formula & symmetry & functional & result \\
\hline
Al5 Ga1 Sb6 & No. 8 & DFT (r2SCAN) & lattice constant a 7.563 Å; lattice constant b 13.10 Å; lattice constant c 7.563 Å; β of the conventional cell 109.5 ° \\
Fe1 S2 Se2 Ti2 & No. 12 & DFT (PBEsol) & lattice constant a 12.42 Å; lattice constant b 3.369 Å; lattice constant c 5.819 Å; density 5.661 g/cm³; mean distance to the nearest neighbour 2.350 Å; β of the conventional cell 115.8 ° \\